Calculated properties

1. hexagonal Hf3Mo3Ge2As (No. 189): r²SCAN (remark: the magnetic order is undecided) maximum local moment m_max 0.20 μB, magnetization 0.06 T, absolute spin polarisation at the Fermi level 33 %, energy advantage of parallel spin alignment over the best alternative arrangement 1.2 meV per magnetic atom
2. Nd2ThC3 (P-3m1): r²SCAN (remark: 4f moments left out) maximum local moment m_max 0.41 μB, magnetization 0.18 T, absolute spin polarisation at the Fermi level 49 %, energy advantage of parallel spin alignment over the best alternative arrangement 6 meV per magnetic atom
3. orthorhombic Y3ZnC (No. 63): r²SCAN maximum local moment m_max 0.12 μB, magnetization 0.08 T, absolute spin polarisation at the Fermi level 16 %
4. orthorhombic terbium manganite (No. 63): r²SCAN (remark: 4f moments left out; the magnetic order is undecided) maximum local moment m_max 3.25 μB, magnetization 0.85 T, absolute spin polarisation at the Fermi level 100 %, energy advantage of parallel spin alignment over the best alternative arrangement -1 meV per magnetic atom
5. rhombohedral technetium trifluoride (No. 167): r²SCAN maximum local moment m_max 1.24 μB, absolute spin polarisation at the Fermi level 0.0 %
6. hexagonal VBe4C3 (No. 194): r²SCAN (remark: the magnetic order is undecided) maximum local moment m_max 0.65 μB, magnetization 0.16 T, absolute spin polarisation at the Fermi level 61 %, energy advantage of parallel spin alignment over the best alternative arrangement 3 meV per magnetic atom
7. HfTi2Te (P4/mmm): r²SCAN maximum local moment m_max 1.06 μB, magnetization 0.00 T, absolute spin polarisation at the Fermi level 0.0 %, energy advantage of parallel spin alignment over the best alternative arrangement -41 meV per magnetic atom
8. BaCu2Ge2O7 (Pnma): r²SCAN maximum local moment m_max 0.63 μB, magnetization 0.00 T, energy advantage of parallel spin alignment over the best alternative arrangement -54 meV per magnetic atom
9. trigonal TiMnCo3Ge (No. 156): r²SCAN maximum local moment m_max 3.31 μB, magnetization 0.96 T, absolute spin polarisation at the Fermi level 100 %, energy advantage of parallel spin alignment over the best alternative arrangement 78 meV per magnetic atom
10. B19 TiPd: r²SCAN (remark: the magnetic order is undecided) maximum local moment m_max 0.70 μB, magnetization 0.00 T, absolute spin polarisation at the Fermi level 0.0 %, energy advantage of parallel spin alignment over the best alternative arrangement -2 meV per magnetic atom
11. tetragonal Ca2Ni(CN2)N (No. 127): r2SCAN+rVV10 maximum local moment m_max 0.73 μB, magnetization 0.00 T, absolute spin polarisation at the Fermi level 0.0 %, energy advantage of parallel spin alignment over the best alternative arrangement -5 meV per magnetic atom
12. La3BN (P3m1): r2SCAN+rVV10 (remark: the magnetic order is undecided) maximum local moment m_max 0.44 μB, magnetization 0.00 T, absolute spin polarisation at the Fermi level 0.0 %, energy advantage of parallel spin alignment over the best alternative arrangement -1 meV per magnetic atom